Computed values

With r2SCAN+SOC, we obtain for CsZnScF6 (space group P312, no. 149) a m_e* of 0.71 m₀.
With vdW-DF-cx, we obtain for Sc3Au2Zn (space group P4/mmm, no. 123) (remark: doubtful: it includes the strain energy of another functional's geometry) an E_f of -0.71 eV per atom.